First-principles data

At the LDA level, RbNaTeI6 (P312) shows a volume of 42.9 Å³/atom.
At the r2SCAN+D3(BJ) level, Ti2ZrS4Se2 (P3m1) (+0.5% biaxial strain in the (0001) plane) shows a volume of 21.4 Å³/atom.
According to PBEsol, Pt2FePd5 (I4/mmm) has a volume of 14.4 Å³/atom.
At the SevenNet-0 (machine-learned potential) level, In3AlN3P (No. 156) shows a volume of 17.1 Å³/atom.
According to r2SCAN, TaFe4Pd (No. 216) has a volume of 13.1 Å³/atom.
At the r2SCAN level, BaSrCrTaO6 (F-43m) (remark: not the ground state) shows a volume of 12.7 Å³/atom.
According to PBEsol, RbZn2BO3Br2 (R32) has a volume of 23.1 Å³/atom.
At the PET-MAD-S 1.6 (machine-learned potential) level, Ga5P2As3 (No. 160) shows a volume of 21.8 Å³/atom.